Simulation summary

Formula	Symmetry	Method	Result
Sr6GaRu2O12	C2/m	r2SCAN meta-GGA	mean phonon frequency 286 cm-1; Debye temperature of the mean phonon frequency 548 K; widest phonon gap 44 cm-1; zero point energy 53.1 meV/atom; isochoric specific heat at 298 K 0.441 J/(g K)
Cd₄Te₃Se	Pmm2, orthorhombic	r2SCAN+rVV10	mean phonon frequency (Cd) 96 cm-1; mean phonon frequency (Te) 108 cm-1; mean phonon frequency (Se) 142 cm-1